low-density non-crystalline InGaZnO4 (mass density 5.24 g/cm³), O atom (bonded to 2 In and 2 Zn at 2.02 to 2.23 Å), non-defective cell, melt-quench realization 4 by r²SCAN with semicore states (remark: such values missed their lab check; a learned potential made the glass) -> C_Q (e²qQ/h) of ¹⁷O 1.56 MHz